Calculated properties

compound & system & method & on-site force constant of Re (softest direction) [eV/Å²] & on-site force constant of Re (intermediate direction) [eV/Å²] & on-site force constant of Re (stiffest direction) [eV/Å²] \\
\hline
zinc-blende silicon carbide & Re-on-C substitution, q = +1, 2 unpaired spins, Re relaxed off-site & r2SCAN meta-GGA & 14.4 & 35.8 & 35.8 \\